Computed values

crystal, space group, theory, ρ (I ∥ a) at room temperature [μΩ-cm], ρ_c(300 K) [μΩ-cm]
CaScPt2, P4/mmm, r2SCAN, 7.2, 7.4
Sm2Pd2Pb, P4/mbm, r2SCAN, 40, 24
Hf2Al, I4/mcm, PBEsol + spin-orbit coupling, 70, 36
Ni3Sn-type Ti3In, -, r2SCAN, 100, 45